Simulation summary

| Crystal | Space group | Method | Remark | Enthalpy of formation [eV per atom] |
|---|---|---|---|---|
| rhombohedral GaSc$_{3}$O$_{6}$ | R3 | DFT (LDA) | doubtful: it includes the strain energy of another functional's geometry | -3.5 |
| GaAlO3 | R-3 | DFT-PBEsol | doubtful: it includes the strain energy of another functional's geometry | -2.6 |